| crystal | space group | system | functional | remark | result | measured |
|---|---|---|---|---|---|---|
| hexagonal VB2 | - | - | DFT-r2SCAN | - | lattice constant a 2.985 Å; lattice constant c 3.014 Å; density 5.180 g/cm³; mean distance to the nearest neighbour 1.912 Å; shortest distance between two atoms 1.723 Å | a = 2.998, c = 3.055 Å (C32 (AlB2 type)), density = 5.05 g/cm³ |
| CaPt2 | P63/mmc | - | DFT-r2SCAN | - | lattice constant a 5.398 Å; lattice constant c 8.909 Å | - |
| sulvanite-type Cu3TaTe4 | - | Te-site Se (Se_Te), site fraction 1/16 | DFT-r2SCAN | - | lattice constant a 5.944 Å; mean distance from the doped site to its 4 nearest neighbours 2.465 Å; change in volume per atom -0.869 % | - |
| rubidium gallium chromium oxide (RbGaCr2O8) | C2/m, No. 12 | - | DFT-HSE06 | - | lattice constant a 8.824 Å; lattice constant b 5.415 Å; lattice constant c 8.129 Å | - |
| Hf-Co-Sn compound Hf2CoSn | P21/m, No. 11 | - | DFT-r2SCAN | - | lattice constant a 5.703 Å; lattice constant b 3.682 Å; lattice constant c 7.742 Å; density 11.43 g/cm³; mean distance to the nearest neighbour 2.587 Å; β of the conventional cell 107.1 ° | - |
| SrAl4O7 | C2/c | Mn substituting for Al (site 1 of 2), 1 in 8 | DFT-HSE06 | - | lattice constant a 13.28 Å; lattice constant b 9.138 Å; lattice constant c 5.492 Å; mean distance from the doped site to its 4 nearest neighbours 1.928 Å; change in volume per atom 0.459 % | - |
| calcium palladium germanide (CaPdGe) | P21/c, No. 14 | - | DFT-r2SCAN | - | lattice constant a 6.021 Å; lattice constant b 5.784 Å; lattice constant c 7.917 Å; density 5.894 g/cm³; mean distance to the nearest neighbour 2.623 Å; β of the conventional cell 116.4 ° | - |
| Nb4Co5Sb5 | I-4 | - | DFT-r2SCAN | - | lattice constant a 9.274 Å; lattice constant c 5.919 Å | - |
| copper zinc aluminum telluride (CuZn2AlTe4) | I-42m, No. 121 | - | DFT-HSE06 | - | lattice constant a 6.108 Å; lattice constant c 12.15 Å | - |
| titanium silver carbide (Ti4AgC3) | P63/mmc, No. 194 | Ag-site Au (Au_Ag), Au doping level: 16.7% | DFT-r2SCAN | - | lattice constant a 3.071 Å; lattice constant c 23.83 Å; mean distance from the doped site to its 12 nearest neighbours 2.991 Å; change in volume per atom -0.311 % | - |
| HgZnS2 | P-4m2 | Cd substituting for Hg, 1 in 8 | DFT-r2SCAN | - | lattice constant a 3.962 Å; lattice constant c 5.742 Å; mean distance from the doped site to its 4 nearest neighbours 2.530 Å; change in volume per atom -0.132 % | - |
| Ti2CrCoPt2Al2 | P-4m2, No. 115 | - | DFT-PBEsol | - | lattice constant a 4.243 Å; lattice constant c 6.050 Å | - |
| Ir2Ga | P2/m | - | DFT-r2SCAN | - | lattice constant a 4.628 Å; lattice constant b 2.805 Å; lattice constant c 6.569 Å | - |
| Mg-Ir-Rh compound Mg6Ir2Rh | - | (0001) surface slab, ~8 Å thick, indexed on the ordered crystal's axes | DFT-PBEsol | - | lattice constant a 4.480 Å; mean distance to the nearest neighbour 2.636 Å; height between the outermost atoms 7.073 Å | - |
| Mo2SeTe3 | Pm, No. 6 | - | r²SCAN+D3(BJ) | - | lattice constant a 6.300 Å; lattice constant b 3.410 Å; lattice constant c 6.960 Å; density 7.261 g/cm³; mean distance to the nearest neighbour 2.641 Å; β of the conventional cell 90.89 ° | - |
| beta-PbO2 | P42/mnm | - | DFT-r2SCAN | - | lattice constant a 4.985 Å; lattice constant c 3.405 Å | a = 4.946, c = 3.379 Å (rutile) |
| hafnium zirconium sulfide (Hf3ZrS8) | C2/m, No. 12 | S-site As (As_S) (site 4 of 4), As doping level: 12.5% | r²SCAN+D3(BJ) | doubtful | lattice constant a 24.38 Å | - |
| B11 TiAg | - | Ag-site In (In_Ag), site fraction 1/16 | DFT-r2SCAN | - | lattice constant a 2.908 Å; lattice constant c 8.164 Å; mean distance from the doped site to its 12 nearest neighbours 2.950 Å; change in volume per atom 0.763 % | - |
| rubidium actinium yttrium selenide (Rb2AcYSe4) | P2/m, No. 10 | - | DFT-r2SCAN | - | lattice constant a 7.662 Å; lattice constant b 4.415 Å; lattice constant c 8.372 Å | - |
| Hf2PtSe4Te2 | - | Te-site Bi (Bi_Te) (next to 2 Hf and 1 Pt) in a sheet, site fraction 1/10 | DFT-r2SCAN | - | lattice constant a 3.789 Å; lattice constant b 19.44 Å; height between the outermost atoms 3.601 Å; mean distance from the doped site to its 3 nearest neighbours 2.999 Å; change in area per atom -0.767 % | - |
| B1 InAs | - | In-site Ir (Ir_In), site fraction 1/16 | DFT-r2SCAN | - | lattice constant a 5.666 Å; mean distance from the doped site to its 6 nearest neighbours 2.503 Å; change in volume per atom -0.955 % | - |
| MgHg5SeTe5 | Cm, No. 8 | Hg-site Tl (Tl_Hg) (site 4 of 5), Tl doping level: 10% | DFT-r2SCAN | - | lattice constant a 19.99 Å; lattice constant b 4.624 Å; lattice constant c 9.254 Å; mean distance from the doped site to its 4 nearest neighbours 2.991 Å; change in volume per atom 1.868 % | - |
| SnSb4Se7 | P-3m1 | Br substituting for Se (site 4 of 4), 1 in 28 | r²SCAN+rVV10 | - | lattice constant a 4.074 Å; lattice constant c 22.82 Å; mean distance from the doped site to its 6 nearest neighbours 3.108 Å; change in volume per atom 1.207 % | - |
| hafnium titanium nitride (HfTi3N) | Pmn21, No. 31 | - | DFT-r2SCAN | - | lattice constant a 5.985 Å; lattice constant b 5.369 Å; lattice constant c 4.838 Å | - |
| Ru-Al compound RuAl6 | Cmcm, No. 63 | Al-site Pb (Pb_Al) (site 3 of 3), site fraction 1/24 | DFT-r2SCAN | - | lattice constant a 7.508 Å; lattice constant b 6.620 Å; lattice constant c 8.982 Å; mean distance from the doped site to its 11 nearest neighbours 2.974 Å; change in volume per atom 2.727 % | - |
| Ga5AlAs4Sb2 | P3m1, No. 156 | Ga-site In (In_Ga) (site 1 of 5), site fraction 1/20 | DFT-r2SCAN | - | lattice constant a 4.122 Å; lattice constant c 20.40 Å; mean distance from the doped site to its 4 nearest neighbours 2.619 Å; change in volume per atom 0.950 % | - |
| Y4PtGa12 | Im-3m | Sn substituting for Ga (12-fold site), 1 in 24 | DFT-r2SCAN | - | lattice constant a 8.618 Å; mean distance from the doped site to its 12 nearest neighbours 3.010 Å; change in volume per atom 1.625 % | - |
| ZrCoZn | P21/m | - | DFT-r2SCAN | - | lattice constant a 4.001 Å; lattice constant b 5.096 Å; lattice constant c 4.893 Å; density 7.861 g/cm³; mean distance to the nearest neighbour 2.569 Å; mean distance from Zr to its 15 nearest neighbours 2.977 Å | - |
| zirconium silicide (ZrSi2) | C2/c, No. 15 | Zr-site Sr (Sr_Zr), site fraction 1/10 | DFT-r2SCAN | - | lattice constant a 3.721 Å; lattice constant b 15.19 Å; lattice constant c 3.677 Å; mean distance from the doped site to its 10 nearest neighbours 2.937 Å; change in volume per atom 3.403 % | - |
| AlSCl | P21/m, No. 11 | Al-site Si (Si_Al), site fraction 1/8 | r²SCAN+D3(BJ) | - | lattice constant a 5.309 Å; lattice constant b 3.729 Å; lattice constant c 7.375 Å; mean distance from the doped site to its 4 nearest neighbours 2.264 Å; change in volume per atom 0.804 % | - |
| vanadium tantalum oxide (VTaO4) | C2/m, No. 12 | - | DFT-r2SCAN | - | lattice constant a 12.62 Å; lattice constant b 3.831 Å; lattice constant c 6.638 Å | - |
| alpha-SrSiO3 | C2/c, No. 15 | Si-site Mn (Mn_Si) (site 2 of 2), site fraction 1/6 | DFT-HSE06 | - | lattice constant a 12.47 Å; lattice constant b 7.246 Å; lattice constant c 10.87 Å; mean distance from the doped site to its 4 nearest neighbours 1.769 Å; change in volume per atom 1.464 % | - |